Calculated properties

wurtzite AlN (P63mc), Pt on Al's site, charge +1, 2 unpaired electrons, no free-carrier scattering, 1e20 defects/cm³, averaged over directions by HSE06 (partly with r2SCAN force constants) + T-matrix and Boltzmann transport (remark: the same calculation in r2SCAN missed its lab check on dopants that give free carriers; the defect's scattering is probably a little low; leaves out scattering by the defect's spin or reorientation) → κ_ph at room temperature for a 20 nm phonon-boundary scattering length 27.9 W m-1 K-1, κ_ph at room temperature for a 100 nm phonon-boundary scattering length 55.5 W m-1 K-1, κ_ph at room temperature for a 1000 nm phonon-boundary scattering length 79.8 W m-1 K-1
4H-carborundum (P63mc, no. 186), Zn_i center, 4H polytype, neutral charge state, directionally averaged by HSE06 (partly with r2SCAN force constants) + T-matrix and Boltzmann transport (remark: the same calculation in r2SCAN missed its lab check; rough, as it's largely extrapolated to long waves; from a small supercell, whose images affect the defect strongly) → lattice thermal conductivity at room temperature for a defect concentration of 1 × 10²¹ cm⁻³ 58.9 W m-1 K-1
rutile germanium(IV) oxide (P42/mnm, no. 136), W_Ge center, defect charge +2, conc. 1E20 cm-3, w/o free-carrier scattering, directional avg. by HSE06 (partly with r2SCAN force constants) + T-matrix and Boltzmann transport (remark: the same calculation in r2SCAN missed its lab check on dopants that give free carriers; the defect's scattering is probably a little low) → κ_ph at room temperature for a 20 nm phonon-boundary scattering length 12.5 W m-1 K-1, κ_ph at room temperature for a 100 nm phonon-boundary scattering length 20.0 W m-1 K-1, κ_ph at room temperature for a 1000 nm phonon-boundary scattering length 28.3 W m-1 K-1
C (Fd-3m), interstitial Mg, charge -2, no free-carrier scattering, 1e20 defects/cm³ by PBEsol (partly with r2SCAN force constants) + T-matrix and Boltzmann transport (remark: the same calculation in r2SCAN missed its lab check on dopants that give free carriers; from a small supercell, whose images affect the defect strongly) → κ_ph at room temperature for a 20 nm phonon-boundary scattering length 53.9 W m-1 K-1, κ_ph at room temperature for a 100 nm phonon-boundary scattering length 116 W m-1 K-1, κ_ph at room temperature for a 1000 nm phonon-boundary scattering length 194 W m-1 K-1
cubic boron nitride, Mo_i center, charge-neutral by r2SCAN + T-matrix and Boltzmann transport (remark: this method missed its lab check) → k_L (300 K, defect conc. 1e17 cm⁻³) 806 W m-1 K-1, lattice thermal conductivity at room temperature for a defect concentration of 1 × 10¹⁸ cm⁻³ 745 W m-1 K-1, k_L (300 K, defect conc. 1e19 cm⁻³) 492 W m-1 K-1, κ_L at room temperature with 1 × 10²⁰ defects/cm³ 174 W m-1 K-1
ZnInGaO4 (IGZO) (R3m, no. 160), Pt_Ga center, chemically ordered cell, 1E20 defects/cc, each of charge -1, Pt relaxes away from the substitutional site, carrier scattering of phonons omitted, direction-averaged by HSE06 (partly with r2SCAN force constants) + T-matrix and Boltzmann transport (remark: the same calculation in r2SCAN missed its lab check on dopants that give free carriers; the defect's scattering is probably a little low; the real, disordered material conducts heat much less well) → κ_ph at room temperature for a 20 nm phonon-boundary scattering length 4.65 W m-1 K-1, κ_ph at room temperature for a 100 nm phonon-boundary scattering length 7.43 W m-1 K-1, κ_ph at room temperature for a 1000 nm phonon-boundary scattering length 12.0 W m-1 K-1
zincblende boron monophosphide (F-43m, no. 216), Mo_B center, charge state q = 0, spin S = 1/2 by r2SCAN + T-matrix and Boltzmann transport (remark: this method missed its lab check; leaves out scattering by the defect's spin or reorientation; rough, as it's largely extrapolated to long waves; rough, as its electronic state depends on the k-points) → lattice thermal conductivity at room temperature for a defect concentration of 1 × 10²¹ cm⁻³ 38.7 W m-1 K-1
cubic diindium trioxide, Ni_i center, charge +4, defect conc. 1E20 cm-3, w/o free-carrier scattering by PBEsol (partly with r2SCAN force constants) + T-matrix and Boltzmann transport (remark: the same calculation in r2SCAN missed its lab check on dopants that give free carriers; the defect's scattering is probably a little low) → lattice thermal conductivity κ_L at room temperature with the defect modeled as a massless force-constant perturbation 7.45 W m-1 K-1
wurtzite gallium mononitride (P63mc, no. 186), Ta_i center, +3 charge state, excluding phonon scattering by free carriers, isotropic average by PBEsol (partly with r2SCAN force constants) + T-matrix and Boltzmann transport (remark: the same calculation in r2SCAN missed its lab check on dopants that give free carriers; the defect's scattering is probably a little low; rough, as a distortion around the defect is nearly unstable) → k_L (300 K, defect conc. 1e17 cm⁻³) 221 W m-1 K-1, lattice thermal conductivity at room temperature for a defect concentration of 1 × 10¹⁸ cm⁻³ 204 W m-1 K-1, k_L (300 K, defect conc. 1e19 cm⁻³) 135 W m-1 K-1, κ_L at room temperature with 1 × 10²⁰ defects/cm³ 40.9 W m-1 K-1